First-principles data

Formula, Method, Remark, "r_max(Al–H), adsorbate-internal bonds [angstrom]"
AlH2(CH2CHCH2) adsorbed on Al-terminated Ni2Al3(10-11), rev-vdW-DF2, -, 1.74
AlH2(EtCp) adsorbed on Al/Ru-terminated RuAl(110), rev-vdW-DF2, "an adsorbate's ring lies on the surface, and has nearly left its metal", 1.91